Simulation summary

When Ni4 Si1 Sm1 (Cmmm, No. 65) is calculated with DFT-r2SCAN, the distance between the nearest nickel and silicon atoms is 2.35 Å and the distance between the nearest samarium and nickel atoms is 2.79 Å.

When ScPdPtGa (F-43m) is calculated with DFT-r2SCAN, the E_f is -0.98 eV atom⁻¹.

We ran DFT-r2SCAN on CuAu6Zn5 (Cmmm) (remark: metallic, and in good metals electrons carry most of the heat) and found that its Pugh ratio (K/G) is 6.80, its v_l is 3.43 km s⁻¹, its transverse speed of sound is 1.20 km s⁻¹, its Debye sound velocity v_D is 1.37 km s⁻¹, its Debye temperature is 164 K and its κ_ph,min is 0.52 W/m-K.

We ran DFT-HSE06 on Mg1 Mn3 O14 P4 (P2_1/c, No. 14) and found that its theoretical minimum direct energy gap is 4.99 eV.

We ran DFT-r2SCAN on Sc6GeC2S3 (C2/m) and found that its E_f is -1.49 eV atom⁻¹.

We ran DFT-r2SCAN on silver dithionate (P2_1/c, No. 14) and found that its avg. Bader vol. (Ag) is 20.2 Å^3, its avg. Bader vol. (S) is 5.4 Å^3 and its avg. Bader vol. (O) is 16.0 Å^3.

We ran DFT-r2SCAN on Ni9 Sb10 Ti10 (P1, No. 1) and found that its volume is 17.6 Å^3/atom.

When In6 Mg1 O12 W1 (P-1, No. 2) is calculated with r²SCAN+U, the per-atom electron population of the occupied O(2p) states is 5.0 and the VBM-referenced center of mass of the occupied O 2p partial DOS is -3.71 eV.